Computed values

Within SCAN, In5AlPAs5 [Pm] (remark: doubtful: it includes the strain energy of another functional's geometry) is found to have a mixing energy relative to In6PAs5 and Al6PAs5 in the Pm structure of 11.68 meV atom⁻¹.